With r2SCAN shifted to the HSE06 gap, we obtain for Ca5 O15 Ta4 (No. 165) a refractive index in the long-wavelength limit of 2.02, a high-frequency dielectric constant of 4.08, an index of refraction at 589 nm of 2.06, a double refraction at long wavelengths of 0.061, a birefringence at 589 nm of 0.064 and an Abbe number Vd of 34.
Calculations on C14H9Cl3N2OS (No. 2) with r2SCAN+rVV10 shifted to the HSE06 gap yield a refractive index in the long-wavelength limit of 1.82, a high-frequency dielectric constant of 3.30, an index of refraction at 589 nm of 1.87, a double refraction at long wavelengths of 0.234, a birefringence at 589 nm of 0.251 and an Abbe number Vd of 21.
With r2SCAN shifted to the HSE06 gap+SOC, we obtain for Bi2S2BrCl (Pmm2) a refractive index in the long-wavelength limit of 3.15, a high-frequency dielectric constant of 9.90, an index of refraction at 589 nm of 4.09, a double refraction at long wavelengths of 0.975, a birefringence at 589 nm of 2.488 and an optical absorption edge at 1 μm⁻¹ (direct transitions only) of 1.70 eV.
Calculations on BaFe2Nb4O14 (P-1) with r2SCAN+U shifted to the HSE06 gap yield a refractive index in the long-wavelength limit of 1.91, a high-frequency dielectric constant of 3.64, an index of refraction at 589 nm of 1.96, a double refraction at long wavelengths of 0.058, a birefringence at 589 nm of 0.065 and an Abbe number Vd of 25.
Calculations on C14H12B2O4 (No. 14) with r2SCAN+rVV10 shifted to the HSE06 gap yield a refractive index in the long-wavelength limit of 1.91, a high-frequency dielectric constant of 3.65, an index of refraction at 589 nm of 2.04, a double refraction at long wavelengths of 0.700, a birefringence at 589 nm of 0.936 and an optical absorption edge at 1 μm⁻¹ (direct transitions only) of 3.41 eV.
With r2SCAN+rVV10 shifted to the HSE06 gap, we obtain for Cl6 Cs2 Ge1 Hg1 (No. 225) a refractive index in the long-wavelength limit of 2.23, a high-frequency dielectric constant of 4.99, an index of refraction at 589 nm of 3.08, an optical absorption edge at 1 μm⁻¹ (direct transitions only) of 2.27 eV, a calculated absorption threshold measured from the band-gap energy of 1.01 eV and an optical absorption edge at 10 μm⁻¹ (direct transitions only) of 2.27 eV.
With r2SCAN+rVV10 shifted to the HSE06 gap, we obtain for CsK2BiCl6 (C2/c) a refractive index in the long-wavelength limit of 1.80, a high-frequency dielectric constant of 3.24, an index of refraction at 589 nm of 1.85, a double refraction at long wavelengths of 0.020, a birefringence at 589 nm of 0.021 and an Abbe number Vd of 25.
With r2SCAN+rVV10 shifted to the HSE06 gap, we obtain for CsSH (I4/m) a refractive index in the long-wavelength limit of 1.84, a high-frequency dielectric constant of 3.39, an index of refraction at 589 nm of 1.88, a double refraction at long wavelengths of 0.052, a birefringence at 589 nm of 0.058 and an Abbe number Vd of 28.
With r2SCAN shifted to the HSE06 gap+SOC, we obtain for I6 Pb1 Th1 (No. 163) a refractive index in the long-wavelength limit of 2.36, a high-frequency dielectric constant of 5.55, an index of refraction at 589 nm of 2.64, a double refraction at long wavelengths of 0.015, a birefringence at 589 nm of 0.046 and an optical absorption edge at 1 μm⁻¹ (direct transitions only) of 2.55 eV.
With r2SCAN+rVV10 shifted to the HSE06 gap, we obtain for C5H5N9O6 (P-1) a refractive index in the long-wavelength limit of 1.84, a high-frequency dielectric constant of 3.39, an index of refraction at 589 nm of 1.92, a double refraction at long wavelengths of 0.431, a birefringence at 589 nm of 0.491 and an Abbe number Vd of 13.
Calculations on ScU3O10 (P-1) with r2SCAN+U shifted to the HSE06 gap yield a refractive index in the long-wavelength limit of 2.10, a high-frequency dielectric constant of 4.39, an index of refraction at 589 nm of 2.17, a double refraction at long wavelengths of 0.053, a birefringence at 589 nm of 0.076 and an optical absorption edge at 1 μm⁻¹ (direct transitions only) of 2.72 eV.
Calculations on Br1 Cl1 N1 (No. 2) with r2SCAN+rVV10 shifted to the HSE06 gap yield a refractive index in the long-wavelength limit of 2.00, a high-frequency dielectric constant of 3.99, an index of refraction at 589 nm of 2.10, a double refraction at long wavelengths of 0.848, a birefringence at 589 nm of 1.013 and an Abbe number Vd of 12.
Calculations on F3 Xe1 (No. 14) with r2SCAN shifted to the HSE06 gap+SOC yield a refractive index in the long-wavelength limit of 1.73, a high-frequency dielectric constant of 3.00, an index of refraction at 589 nm of 1.77, a double refraction at long wavelengths of 0.157, a birefringence at 589 nm of 0.168 and an Abbe number Vd of 28.
With r2SCAN+rVV10 shifted to the HSE06 gap, we obtain for Cl8 K1 Sb1 Sr2 (No. 10) a refractive index in the long-wavelength limit of 1.80, a high-frequency dielectric constant of 3.23, an index of refraction at 589 nm of 1.85, a double refraction at long wavelengths of 0.028, a birefringence at 589 nm of 0.023 and an Abbe number Vd of 19.
Calculations on Cl10 P1 U1 (No. 2) with r2SCAN+rVV10 shifted to the HSE06 gap yield a refractive index in the long-wavelength limit of 1.78, a high-frequency dielectric constant of 3.16, an index of refraction at 589 nm of 1.81, a double refraction at long wavelengths of 0.012, a birefringence at 589 nm of 0.013 and an Abbe number Vd of 35. Experiment gives Cl10 P1 U1 (phase not stated) a refractive index of 1.7 (at 589 nm, middle principal value).
With r2SCAN+rVV10 shifted to the HSE06 gap, we obtain for As1 Ga3 Se3 (No. 8) a refractive index in the long-wavelength limit of 2.78, a high-frequency dielectric constant of 7.72, an index of refraction at 589 nm of 3.09, a double refraction at long wavelengths of 0.042, a birefringence at 589 nm of 0.071 and an optical absorption edge at 1 μm⁻¹ (direct transitions only) of 2.00 eV.
Calculations on V9Te8 (P1) with r2SCAN shifted to the HSE06 gap yield a refractive index in the long-wavelength limit of 3.83, a high-frequency dielectric constant of 14.7, an index of refraction at 589 nm of 4.08, a double refraction at long wavelengths of 0.200, a birefringence at 589 nm of 0.377 and an optical absorption edge at 1 μm⁻¹ (direct transitions only) of 0.88 eV.
With r2SCAN+rVV10 shifted to the HSE06 gap, we obtain for Ce1 S4 Tl2 U1 (No. 10) a refractive index in the long-wavelength limit of 2.78, a high-frequency dielectric constant of 7.75, an index of refraction at 589 nm of 2.69, a double refraction at long wavelengths of 0.226, a birefringence at 589 nm of 0.521 and an optical absorption edge at 1 μm⁻¹ (direct transitions only) of 1.52 eV.
With r2SCAN+U shifted to the HSE06 gap, we obtain for monoclinic KCrF3 a refractive index in the long-wavelength limit of 1.54, a high-frequency dielectric constant of 2.37, an index of refraction at 589 nm of 1.57, a double refraction at long wavelengths of 0.092, a birefringence at 589 nm of 0.125 and an Abbe number Vd of 20.
Calculations on Ca1 Cu1 Lu1 S1 Se2 (No. 63) with r2SCAN shifted to the HSE06 gap yield a refractive index in the long-wavelength limit of 2.61, a high-frequency dielectric constant of 6.80, an index of refraction at 589 nm of 2.80, a double refraction at long wavelengths of 0.041, a birefringence at 589 nm of 0.048 and an optical absorption edge at 1 μm⁻¹ (direct transitions only) of 2.75 eV.
Calculations on Sr3O(OH)4 (P-3m1) with r2SCAN+rVV10 shifted to the HSE06 gap yield a refractive index in the long-wavelength limit of 1.62, a high-frequency dielectric constant of 2.63, an index of refraction at 589 nm of 1.64, a double refraction at long wavelengths of 0.017, a birefringence at 589 nm of 0.022 and an Abbe number Vd of 47.
With r2SCAN+rVV10 shifted to the HSE06 gap, we obtain for Ag2 Br8 Sr3 (No. 12) a refractive index in the long-wavelength limit of 1.81, a high-frequency dielectric constant of 3.28, an index of refraction at 589 nm of 1.85, a double refraction at long wavelengths of 0.038, a birefringence at 589 nm of 0.041 and an Abbe number Vd of 29.
With r2SCAN+U shifted to the HSE06 gap, we obtain for Mn1 O6 Ta1 Zn2 (No. 1) a refractive index in the long-wavelength limit of 2.15, a high-frequency dielectric constant of 4.64, an index of refraction at 589 nm of 2.23, a double refraction at long wavelengths of 0.153, a birefringence at 589 nm of 0.183 and an Abbe number Vd of 20.
Calculations on La1 Na2 S4 Y1 (No. 10) with r2SCAN shifted to the HSE06 gap yield a refractive index in the long-wavelength limit of 2.21, a high-frequency dielectric constant of 4.87, an index of refraction at 589 nm of 2.32, a double refraction at long wavelengths of 0.116, a birefringence at 589 nm of 0.142 and an Abbe number Vd of 15.